formula & symmetry & system & method & remark & net magnetic moment [μB per atom] \\
\hline
RuCo$_2$Ni$_2$Al$_5$ & Amm2, No. 38 & (010) surface plane, 6.0 Å thick film & DFT (PBEsol) & - & 0.00 \\
FePt2 & P63/mmc & - & DFT (r2SCAN) & - & 1.35 \\
NaBa$_2$RuO$_6$ & - & (110)-oriented slab, thickness t ≈ 12 Å & DFT (PBEsol) & - & 0.08 \\
Cs$_4$IrSO$_3$ & Cm, No. 8 & - & HSEsol & - & 0.11 \\
DyNiSi$_2$ & Cmcm, No. 63 & - & mBEEF & not the ground state & 1.18 \\
NiV$_2$F$_{12}$ & P-1, No. 2 & 2D form, 2 ML & LDA+U & - & 0.13 \\
MnNiF6 & R-3 & (11-20) surface, 7.4 Å film & HISS & - & 0.62 \\
Mn$_3$Ge$_2$ & R-3m, No. 166 & (10-11) surface plane, 8.4 Å thick film & DFT (PBEsol) & doubtful: the cells may be in different spin or electronic states, so their differences needn't come from the stated change & 0.08 \\
MnPdNiGa & I-4m2, No. 119 & (100) surface plane, 3.8 Å thick film & MGGAC & - & 1.17 \\
CoV & Pm-3m & (110) surface, 12.1 Å film & DFT (PBEsol) & - & 0.65 \\
GdMnSb2O8 & P2 & - & PBEsol+U & - & 0.92 \\
Ruddlesden-Popper Sr3Fe2O6 & I4/mmm & (101) surface, 7.5 Å film & r2SCAN+rVV10 & not the ground state & 0.91 \\
FeOs$_2$RuAl$_8$ & Pm, No. 6 & - & rMGGAC & - & 0.13 \\
FePdNi$_4$ & C2/m, No. 12 & (110) surface plane, 6.4 Å thick film & DFT-LDA & - & 0.98 \\
UIr$_2$Ge$_2$ & P4/nmm, No. 129 & (100) surface plane, 4.1 Å thick film & DFT-LDA & not the ground state & 0.25 \\
FePd$_4$ & I4/m, No. 87 & (110) surface plane, 4.3 Å thick film & r2SCAN+SOC & - & 0.95 \\
RhCo2Pt & I-4m2 & (100) surface, 3.7 Å film & optB88-vdW & - & 1.32 \\
IrNi$_2$Pd$_3$ & Amm2, No. 38 & - & DFT (PBEsol) & - & 0.44 \\
RuCo2Ag & P3m1 & (11-20) surface, 6.6 Å film & DFT (PBEsol) & - & 0.82 \\
NiAgCu$_3$ & R3m, No. 160 & (11-20) surface plane, 7.8 Å thick film & DFT (r2SCAN) & - & 0.11 \\
Co4PtNi & Pmm2 & (110) surface, 4.1 Å film & hybrid DFT (HSE06) & - & 1.60 \\
MnTe$_2$ & P-3m1, No. 164 & 2D form, 2 ML & DFT-LDA & - & 0.78 \\
Ce$_4$Cu$_4$O$_4$TeS$_3$ & I4mm, No. 107 & - & SOGGA & - & 0.25 \\
La$_3$CrO & Pm-3m, No. 221 & - & DFT (PBEsol) & - & 0.70 \\
Mn$_3$FeAl$_2$B$_4$ & Cm, No. 8 & - & MVS & - & 0.72 \\
V$_3$Cr$_3$Pd$_2$ & R32, No. 155 & - & DFT (r2SCAN) & doubtful & 0.41 \\
FeCo$_3$Ge & Cmcm, No. 63 & - & DFT (PBEsol) & - & 1.27 \\
BaYb$_2$NiO$_5$ & Immm, No. 71 & - & v2-sregTM & 4f moments left out & 0.22 \\
Fe$_4$Pd$_5$ & I4/mmm, No. 139 & (100) surface plane, 8.0 Å thick film & optB88-vdW & - & 1.48 \\
BaMoF$_6$ & - & (11-20)-oriented slab, about 11 Å thick, orientation given in the ordered crystal's axes, with chlorine in place of the outermost fluorine & hybrid DFT (HSE06) & - & 0.25 \\
RuPt$_2$O$_6$ & P-31m, No. 162 & - & r2SCAN+rVV10+SOC & - & 0.22 \\
Co$_4$Ag$_4$CuRu$_3$ & Cm, No. 8 & - & DFT (PBEsol) & - & 0.77 \\